Simulation summary

rock-salt gallium(II) telluride (+2.25% shear strain between [001] and [110]) was studied in PET-MAD-S 1.6 (machine-learned potential), where its energy relative to the unstrained cell equals 1.038 meV/atom and its shear stress equals 0.585 GPa.
Within PET-OMat-S (machine-learned potential), HgP2 in Pna21 (-0.75% uniaxial strain along [001]) is found to have an energy relative to the unstrained cell of 0.239 meV/atom and a uniaxial stress, positive in tension of -0.427 GPa.
Within MS-B86bl, Sn$_{2}$Ag in Fm$\bar{3}$m, no. 225 (+0.8% biaxial strain in the (111) plane) is found to have an energy relative to the unstrained cell of 1.436 meV/atom and a mean in-plane stress, positive in tension of 0.124 GPa.
Within BEEF-vdW, Mg$_{6}$SeTe$_{5}$ in R3, no. 146 (+1% biaxial strain in the (10-10) plane) is found to have an energy relative to the unstrained cell of 1.157 meV/atom and a mean in-plane stress, positive in tension of 0.567 GPa.
ordered InP$_{0.75}$As$_{0.25}$ in P3m1, no. 156 (+1.6% uniaxial strain along [0001]) was studied in PBEsol, where its energy relative to the unstrained cell equals 2.235 meV/atom and its uniaxial stress, positive in tension equals 1.722 GPa.
CaRbSbI$_{6}$ in P312, no. 149 (+1.5% biaxial strain in the (0001) plane, other dimensions held) was studied in PET-OMAD-S (machine-learned potential), where its energy relative to the unstrained cell equals 1.892 meV/atom and its mean in-plane stress, positive in tension equals 0.419 GPa.
Within PBEsol, ordered Sn$_{0.5}$Ge$_{0.5}$S$_{2}$ in I$\bar{4}$, no. 82 (+1.5% biaxial strain in the (100) plane) is found to have an energy relative to the unstrained cell of 1.532 meV/atom and a mean in-plane stress, positive in tension of 0.624 GPa.
Within PET-OMAD-S (machine-learned potential), YNaAs$_{2}$O$_{7}$ in C2, no. 5 (-2% uniaxial strain along [100]) is found to have an energy relative to the unstrained cell of 1.479 meV/atom and a uniaxial stress, positive in tension of -1.620 GPa.